Simulation summary

With HSE06, we obtain for BaPbSi₂O₆ [Cmcm] a computed band gap of 5.19 eV.

With r²SCAN, we obtain for the (101̄2) surface of Hf₃Nb₂Ga₃ [P6₃/mcm] a γ_surf of 2.27 J m-2.

With r²SCAN, we obtain for the (001) surface of Tc₃FeAl₄ [Pmma] a γ_surf of 2.03 J m-2.

Calculations on YPt₁₇O₃₆ [P3̄m1] with optB86b-vdW yield a formation energy of -0.70 eV/atom.

With HSE06, we obtain for Y2W3O12 [C2/c] a computed band gap of 5.24 eV.

With HSE06, we obtain for Ra₂Ta₂O₇ [Cmcm] a formation energy of -3.01 eV/atom.

Calculations on Mg2CdZnSe4 [I-42m] with QSGW yield a computed band gap of 3.86 eV.

Calculations on Zr₂V₄H [Cm] (nonmagnetic calculation) with r²SCAN yield a formation energy of -0.06 eV/atom.